Computed values

AlCuSeTe (Cc) by DFT-PBEsol (remark: doubtful) → mean electronic dielectric constant ε∞ 9.431, direction-averaged n(0) 3.071
GaAg2BSe2S2 (C2) by DFT-r2SCAN → mean electronic dielectric constant ε∞ 7.320, direction-averaged n(0) 2.705
ordered Hf0.75Ti0.25RhAs (P-43m) by SOGGA11 (remark: doubtful) → mean electronic dielectric constant ε∞ 17.64, direction-averaged n(0) 4.200
KBiO2 (C2/c) by r2SCAN+D3(BJ) → mean electronic dielectric constant ε∞ 4.058, direction-averaged n(0) 2.014
K4SeSO6 (P3m1), -3% biaxial strain in the (0001) plane by BLYP → mean electronic dielectric constant ε∞ 2.554, direction-averaged n(0) 1.598, optical anisotropy Δn (ne − no) -0.042
LiZrNO (Pmmn) by r2SCAN+D3(BJ) → mean electronic dielectric constant ε∞ 5.980, direction-averaged n(0) 2.445
Mg3Te2S (Cc) by DFT-PBEsol → mean electronic dielectric constant ε∞ 5.304, direction-averaged n(0) 2.303
Sc2MgGeO6 (R3) by r2SCAN+D3(BJ)-ATM → mean electronic dielectric constant ε∞ 3.983, direction-averaged n(0) 1.996, optical anisotropy Δn (ne − no) -0.052
CsBrF2 (P63/mmc) by DFT (LDA) → mean electronic dielectric constant ε∞ 2.364, direction-averaged n(0) 1.538, optical anisotropy Δn (ne − no) 0.174
trigonal AgC2N3 (P3121), +6.75% shear strain between [0001] and [11-20] by DFT-PBEsol → mean electronic dielectric constant ε∞ 4.025, direction-averaged n(0) 2.006
HfTlCsF6 (P312) by AM05 → mean electronic dielectric constant ε∞ 2.169, direction-averaged n(0) 1.473, optical anisotropy Δn (ne − no) -0.086
Be2Zn2TeS3 (Pm) by DFT-PBEsol → mean electronic dielectric constant ε∞ 6.449, direction-averaged n(0) 2.539
Zn2AlGa3O8 (R-3m) by r2SCAN+D4 → mean electronic dielectric constant ε∞ 3.668, direction-averaged n(0) 1.915, optical anisotropy Δn (ne − no) -0.021
B2CSe (I-42d) by DFT-PBEsol (remark: doubtful) → mean electronic dielectric constant ε∞ 8.774, direction-averaged n(0) 2.962
CuMgKSe2 (P2/c), at 6 GPa by DFT-PBEsol → mean electronic dielectric constant ε∞ 6.116, direction-averaged n(0) 2.473
CaSrBaB2O6 (Cm) by DFT (LDA) → mean electronic dielectric constant ε∞ 3.365, direction-averaged n(0) 1.834